Q: What does DFT (r2SCAN) give for Ta3Ag in #223?
A: The density is 15.21 g/cm³, the mean distance to the nearest neighbour is 2.686 Å, the lattice constant a is 5.218 Å and the mean distance from the Ag site to its 12 nearest neighbours is 2.917 Å.

Q: What does DFT (r2SCAN) give for KRb2Ag3Sb2 in #166?
A: The density is 4.833 g/cm³, the mean distance to the nearest neighbour is 3.122 Å, the lattice constant a is 6.352 Å, the lattice constant c is 22.92 Å, the mean distance from K to its 14 nearest neighbours is 4.116 Å and the mean distance from Rb to its 14 nearest neighbours is 3.815 Å.

Task: estimate the DFT-PBEsol result for CsKBi2O5 in P1 (remark: doubtful).
Answer: density 5.480 g/cm³, mean distance to the nearest neighbour 2.240 Å, lattice constant a 5.870 Å, lattice constant b 6.563 Å, lattice constant c 6.579 Å and mean distance from Cs to its 6 nearest neighbours 3.186 Å

Q: What does DFT-PBEsol give for BeMn3Se4 in #8?
A: The density is 4.789 g/cm³, the mean distance to the nearest neighbour is 2.358 Å, the lattice constant a is 6.526 Å, the lattice constant b is 3.884 Å, the lattice constant c is 13.40 Å and the β of the conventional cell is 90.15 °.

Q: What does hybrid DFT (HSE06) give for Sr2YFeO6 in #225 (remark: not the ground state)?
A: The density is 5.368 g/cm³, the mean distance to the nearest neighbour is 2.069 Å, the lattice constant a is 8.014 Å and the mean distance from the Y site to its 6 nearest neighbours is 2.173 Å.

Q: What does DFT (r2SCAN) give for Ca4Zn3HgAs4 in P1?
A: The density is 5.055 g/cm³, the mean distance to the nearest neighbour is 2.687 Å, the lattice constant a is 5.492 Å, the lattice constant b is 7.878 Å, the lattice constant c is 7.888 Å and the mean distance from Zn to its 4 nearest neighbours is 2.603 Å.

In experiments on CdGa2S4 (I-4), the density is 4.03 g/cm³ (defect chalcopyrite) and a = 5.577, c = 10.08 Å (thiogallate).
Q: What does DFT (r2SCAN) give for cadmium thiogallate (CdGa2S4)?
A: The density is 3.946 g/cm³, the mean distance to the nearest neighbour is 2.322 Å, the lattice constant a is 5.600 Å and the mean distance from the Cd site to its 4 nearest neighbours is 2.544 Å.

Task: estimate the r2SCAN+D3(BJ) result for Zr3Ti3Te4 in Amm2.
Answer: density 6.521 g/cm³, mean distance to the nearest neighbour 2.863 Å, lattice constant a 5.106 Å, lattice constant b 5.106 Å, lattice constant c 18.12 Å and mean distance from Zr to its 10 nearest neighbours 3.069 Å

Q: What does DFT (r2SCAN) give for Pt3Pd2 in #164?
A: The density is 17.51 g/cm³, the mean distance to the nearest neighbour is 2.755 Å, the lattice constant a is 2.755 Å, the lattice constant c is 11.51 Å and the mean distance from the Pd site to its 12 nearest neighbours is 2.771 Å.

Q: What does hybrid DFT (HSE06) give for Li2GaBS4 in #82?
A: The density is 2.662 g/cm³, the mean distance to the nearest neighbour is 2.102 Å, the lattice constant a is 5.456 Å, the lattice constant c is 9.330 Å and the mean distance from the Ga site to its 4 nearest neighbours is 2.286 Å.

Task: estimate the DFT (r2SCAN) result for Zr2ZnGa in #123.
Answer: density 7.144 g/cm³, mean distance to the nearest neighbour 2.928 Å, lattice constant a 3.053 Å, lattice constant c 7.918 Å and mean distance from the Ga site to its 12 nearest neighbours 2.972 Å

Task: estimate the DFT (r2SCAN) result for WTaAl2 in #65.
Answer: density 10.95 g/cm³, mean distance to the nearest neighbour 2.763 Å, lattice constant a 5.528 Å, lattice constant b 8.318 Å, lattice constant c 2.763 Å and mean distance from the W site to its 12 nearest neighbours 2.823 Å

Q: What does DFT (r2SCAN) give for Fe3PdB2 in #42?
A: The density is 8.259 g/cm³, the mean distance to the nearest neighbour is 2.206 Å, the lattice constant a is 4.362 Å, the lattice constant b is 7.372 Å, the lattice constant c is 7.393 Å and the mean distance from the Pd site to its 15 nearest neighbours is 2.573 Å.

Task: estimate the DFT-PBEsol result for ordered Mg1.5Zn1.5Y2Mn in #139.
Answer: density 4.894 g/cm³, mean distance to the nearest neighbour 2.920 Å, lattice constant a 4.849 Å, lattice constant c 21.20 Å, mean distance from Mg to its 12 nearest neighbours 3.112 Å and mean distance from Zn to its 12 nearest neighbours 3.109 Å

Task: estimate the DFT (r2SCAN) result for NbZrCGe in #187.
Answer: density 7.264 g/cm³, mean distance to the nearest neighbour 2.389 Å, lattice constant a 3.289 Å, lattice constant c 13.12 Å and mean distance from the Nb site to its 3 nearest neighbours 2.235 Å

Task: estimate the DFT (r2SCAN) result for SrHOI in P63mc.
Answer: density 4.216 g/cm³, mean distance to the nearest neighbour 1.895 Å, lattice constant a 4.277 Å, lattice constant c 11.51 Å and mean distance from the I site to its 13 nearest neighbours 3.513 Å

Q: What does DFT (r2SCAN) give for MgCu4Sn in #216 (-2% (001) biaxial strain)?
A: The density is 7.917 g/cm³, the mean distance to the nearest neighbour is 2.562 Å, the shortest distance from Mg to its first shell of neighbours is 2.851 Å, the longest distance from Mg to its first shell of neighbours is 3.003 Å and the strain normal to the (001) plane is 1.626 %.

Task: estimate the DFT (r2SCAN) result for Mn2CoNi9 in #164.
Answer: density 8.767 g/cm³, mean distance to the nearest neighbour 2.473 Å, lattice constant a 4.995 Å, lattice constant c 6.109 Å and mean distance from the Co site to its 12 nearest neighbours 2.480 Å

Task: estimate the DFT (r2SCAN) result for ScPdF6 in P-1.
Answer: density 4.062 g/cm³, mean distance to the nearest neighbour 1.964 Å, lattice constant a 5.109 Å, lattice constant c 5.512 Å and mean distance from the Pd site to its 6 nearest neighbours 2.023 Å

Q: What does r2SCAN+rVV10 give for WNbS2TeSe in Pm?
A: The density is 7.097 g/cm³, the mean distance to the nearest neighbour is 2.511 Å, the lattice constant a is 5.820 Å, the lattice constant b is 3.367 Å, the lattice constant c is 13.17 Å and the β of the conventional cell is 96.88 °.

Task: estimate the DFT (r2SCAN) result for Zr3FeO in #221 (remark: not the ground state).
Answer: density 6.688 g/cm³, mean distance to the nearest neighbour 2.388 Å, lattice constant a 4.410 Å and mean distance from the Fe site to its 12 nearest neighbours 3.119 Å

Q: What does DFT (r2SCAN) give for InGa2N2Sb in #8?
A: The density is 5.848 g/cm³, the mean distance to the nearest neighbour is 2.104 Å, the lattice constant a is 16.12 Å, the lattice constant b is 3.266 Å, the lattice constant c is 8.780 Å and the β of the conventional cell is 96.93 °.

Task: estimate the DFT (r2SCAN) result for ordered Mg0.5Hg0.5Se0.5Te0.5 in #156.
Answer: density 5.740 g/cm³, mean distance to the nearest neighbour 2.691 Å, lattice constant a 4.459 Å, lattice constant c 14.50 Å and mean distance from the Mg site to its 4 nearest neighbours 2.702 Å

Task: estimate the DFT-PBEsol result for Ti5Mo in #65.
Answer: density 5.682 g/cm³, mean distance to the nearest neighbour 2.666 Å, lattice constant a 4.534 Å, lattice constant b 13.85 Å, lattice constant c 3.121 Å and mean distance from the Mo site to its 8 nearest neighbours 2.655 Å